{"compound": "C14H16N2O2S", "space_group": "#2", "method": "HSE06", "calculated Eg (direct) [eV]": 3.85, "calculated Eg^SOC [eV]": 3.77}